First-principles data

crystal; symmetry; theory; result
Al3RuNi2; P-3m1, No. 164; DFT-LDA; mean atomic volume 11.9 A^3/atom
BeZnS2; P3m1; DFT (PBEsol); ε(0) 8.1